Simulation summary

| compound | system | method | remark | highest phonon wavenumber at q = 0 (without LO–TO splitting) [1/cm] |
|---|---|---|---|---|
| CoCl2 | sheet, -1.5% uniaxial strain along a shortest lattice vector | DFT (r2SCAN) | without LO-TO splitting | 270 |